{"compound": "gaseous WMe5", "system": "name: pentamethyltungsten", "method": "ωB97M-V//ωB97X-D3(BJ)", "remark": "not checked against measurements", "ionization energy without geometry relaxation [eV]": 6.74, "AIE [eV]": 6.59, "EA (adiabatic) [eV]": 1.02, "vertical photodetachment energy of the anion [eV]": 1.68}
{"compound": "gaseous (SiMeCl2)2", "system": "name: 1,1,2,2-tetrachloro-1,2-dimethyldisilane", "method": "B2GP-PLYP-D3(BJ)//ωB97X-D3(BJ)", "ionization energy without geometry relaxation [eV]": 9.77, "AIE [eV]": 9.03, "EA (adiabatic) [eV]": 0.49}